First-principles data

## (311)-oriented BiS2 surface (C2/m)
r²SCAN+D4 results
surface energy: 0.5 J/m2

## (10-10)-oriented CoGa2Al6 surface (P-62m), nonmagnetic calculation
r2SCAN results
surface energy: 0.9 J/m2

## (210)-oriented Sr2AlNbO6 surface (Fm-3m)
r2SCAN results
surface energy: 1.5 J/m2

## (100)-oriented HfIrGe surface (Pnma)
r2SCAN results
surface energy: 2.0 J/m2

## (010)-oriented InAlTe3 surface (Cc)
r2SCAN results
surface energy: 0.3 J/m2

## SrPt2As2 (P21/c), (010) surface
r²SCAN+rVV10 results
surface energy: 0.9 J/m2

## (11-1)-oriented Mg3In2Se6 surface (C2/m)
r2SCAN results
surface energy: 0.3 J/m2

## (011)-oriented La3IrSn surface (Pnma)
r2SCAN results
surface energy: 0.8 J/m2

## (100)-oriented eta′-Cu6Sn5 surface
r2SCAN results
surface energy: 0.9 J/m2

## (01-12)-oriented Hf3Co8Cu surface (R3m)
r2SCAN results
surface energy: 2.5 J/m2

## (010)-oriented Sc4Sb3Te surface (Cmmm)
r²SCAN+rVV10 results
surface energy: 0.7 J/m2

## (112)-oriented Sc5O2 surface (C2/c)
r2SCAN results
surface energy: 1.2 J/m2

## (0001)-oriented In6MoO12 surface (R-3)
r²SCAN+rVV10 results
surface energy: 0.9 J/m2

## GdInO3 (Pnma), (110) surface
r2SCAN results
surface energy: 1.5 J/m2

## (11-1)-oriented Pd5Te2 surface (C2/m)
r²SCAN+rVV10 results
remark: perhaps lowered by a distortion
surface energy: 1.0 J/m2

## (100)-oriented RbAuS surface (Cmcm)
r²SCAN+rVV10 results
surface energy: 0.3 J/m2

## (10-12)-oriented Hf3ZrN4 surface (P63/mmc)
r2SCAN results
surface energy: 2.1 J/m2

## (100)-oriented Ba8CuIn2 surface (C2/m)
r²SCAN+rVV10 results
surface energy: 0.5 J/m2

## GeSb3Se6 (R3), (01-12) surface
r²SCAN+rVV10 results
surface energy: 0.2 J/m2

## (201)-oriented La2InGe2 surface (P4/mbm)
r²SCAN+rVV10 results
surface energy: 1.0 J/m2

## (111)-oriented PdAu7 surface (Fm-3m)
r2SCAN results
surface energy: 1.0 J/m2

## (0001)-oriented CaNiPd3O8 surface (R-3m)
r2SCAN results
remark: may be polar
surface energy: 1.1 J/m2

## (10-14)-oriented double perovskite La2MgGeO6 surface
r2SCAN results
surface energy: 1.2 J/m2

## (130)-oriented CsLa2AgS4 surface (Cmcm)
r²SCAN+rVV10 results
surface energy: 0.5 J/m2